DFT results

Calculations on Ge2LaSn2 in P-3m1 with PET-OMat-S (machine-learned potential) yield a volume of 27.5 Å³ per atom.
With PBE, we obtain for ClH2NNa2 in Pm a volume of 14.1 Å³ per atom.